η-AuSn$_4$ (Ccce), (010) facet, film thickness 17.6 Å by PBEsol → surface energy 0.47 J/m2
Ga2BAs2Sb (Imm2), (100) surface, 5.8 Å film by r²SCAN+D3(BJ)+SOC (remark: doubtful: it includes the strain energy of another functional's geometry) → surface energy 0.95 J/m2
YbPd$_2$Si (Pnma), (010) facet, film thickness 3.4 Å by HSE06 (remark: doubtful: it includes the strain energy of another functional's geometry) → surface energy 1.34 J/m2
Ti$_2$CoAl (R3m), (11$\bar{2}$0) facet, film thickness 5.7 Å by PBEsol → surface energy 1.82 J/m2
MgLaNiAl (Cmc2$_1$), (110) facet, film thickness 11.9 Å by SevenNet-l3i5 (machine-learned potential) → surface energy 0.86 J/m2
Mn$_2$Ga$_3$ (P4/m), (100) facet, film thickness 9.0 Å by r2SCAN → surface energy 1.15 J/m2
GaAl$_3$N$_2$P$_2$ (P3m1), (11$\bar{2}$0) facet, film thickness 3.5 Å by r2SCAN → surface energy 0.46 J/m2
CaRhSn$_2$ (Cmcm), (001) facet, film thickness 11.2 Å by r2SCAN → surface energy 0.95 J/m2
AuGaTe3 (P-1), (010) surface, 19.2 Å film by PBEsol → surface energy 0.24 J/m2
SrIrNiZn (R3m), (11$\bar{2}$0) facet, film thickness 4.2 Å by SevenNet-0 (machine-learned potential) → surface energy 1.30 J/m2
CaZrP$_2$ (R3m), (11$\bar{2}$0) facet, film thickness 5.7 Å by PBEsol → surface energy 1.38 J/m2
Ni$_2$AlP (P2$_1$/c), (010) facet, film thickness 8.2 Å by r2SCAN → surface energy 1.55 J/m2
YAg$_8$ (I4/mmm), (110) facet, film thickness 6.2 Å by HSE06 (remark: doubtful: it includes the strain energy of another functional's geometry) → surface energy 0.77 J/m2
FeAsTe (P21/c), (100) surface, 11.2 Å film by WC (remark: doubtful: it includes the strain energy of another functional's geometry) → surface energy 1.01 J/m2
C40 NbSi2 (P6422), (11-20) surface, 8.7 Å film by r2SCAN → surface energy 2.09 J/m2
Ti2In2N (R-3m), (10-11) surface, 8.1 Å film by r2SCAN → surface energy 1.68 J/m2
HfVGe (P4/nmm), (001) facet, film thickness 21.6 Å by PET-OMAD-S (machine-learned potential) → surface energy 1.90 J/m2
Ir$_2$Rh$_7$ (P$\bar{3}$1m), (11$\bar{2}$0) facet, film thickness 7.0 Å by PET-OMat-S (machine-learned potential) → surface energy 2.39 J/m2
TaMo3 (C2/m), (100) surface, 6.3 Å film by r2SCAN → surface energy 3.58 J/m2
Sc$_2$CuGa$_3$ (P3m1), (11$\bar{2}$0) facet, film thickness 10.5 Å by PBEsol → surface energy 1.64 J/m2
MgCd4Te5 (R3m), (11-20) surface, 4.6 Å film by PBEsol → surface energy 0.25 J/m2
Cd$_3$HgSe$_4$ (Pmc2$_1$), (110) facet, film thickness 11.3 Å by PET-OMAD-S (machine-learned potential) → surface energy 0.26 J/m2
fluorite-type mercury difluoride, (110) facet, film thickness 21.5 Å by LDA (remark: doubtful: it includes the strain energy of another functional's geometry) → surface energy 0.60 J/m2
NaLi$_4$NBr$_2$ (R$\bar{3}$m), (11$\bar{2}$0) facet, film thickness 5.7 Å by r²SCAN+D3(BJ)-ATM → surface energy 0.42 J/m2